Computed values

r2SCAN + T-matrix and Boltzmann transport gives Ga on C's site in C (Fd-3m) (charge -1, no free-carrier scattering, 1e20 defects/cm³, 300 K, relaxation-time approximation) (remark: this method missed its lab check on dopants that give free carriers) a phonon frequency at 50% thermal conductivity accumulation of 6.5 THz and a phonon mean free path (MFP) at which cumulative κ reaches 50% of the total of 220 nm. r2SCAN + T-matrix and Boltzmann transport predicts that the Ta$_\text{C}$ defect in 3C-SiC (F$\bar{4}$3m) (defect charge +1, Ta in a relaxed off-site position, scattering by free carriers excluded, 1e20 defects per cm³, at 300 K within the RTA) (remark: this method missed its lab check on dopants that give free carriers; the defect's scattering is probably a little low; may not be converged in the phonon mesh) has a phonon frequency at 50% thermal conductivity accumulation of 1.9 THz and a phonon mean free path (MFP) at which cumulative κ reaches 50% of the total of 1400 nm. r2SCAN + T-matrix and Boltzmann transport predicts that the Sn$_\text{Mg}$ defect in B1 MgO (BTE-RTA, T = 300 K, q = +2, n$_{def}$ = 1e20 cm⁻³, carrier-phonon scattering not included) (remark: this method missed its lab check on dopants that give free carriers; the defect's scattering is probably a little low) has a phonon frequency at 50% thermal conductivity accumulation of 6.4 THz and a phonon mean free path (MFP) at which cumulative κ reaches 50% of the total of 24 nm. r2SCAN + T-matrix and Boltzmann transport predicts that As on Ge's site in rutile GeO2 (P42/mnm) (charge +1, no free-carrier scattering, 1e20 defects/cm³, 300 K, relaxation-time approximation) (remark: this method missed its lab check on dopants that give free carriers; the defect's scattering is probably a little low; the change in the bonds probably reaches beyond the atoms calculated) has a phonon frequency at 50% thermal conductivity accumulation of 4.0 THz and a phonon mean free path (MFP) at which cumulative κ reaches 50% of the total of 73 nm.